Calculated properties

crystal	space group	case	functional	result
neptunium monotelluride (NpTe)	Fm-3m, cubic	(110) face, 10.8 Å thin film	PBEsol	spin polarisation near the Fermi level 93.35 %; largest spin moment on one atom 4.053 μB
ZrRh5P	P4/mmm, tetragonal	neutral H in an interstitial position, 28-atom supercell, referenced to the pure elements	SG4	formation energy -0.41 eV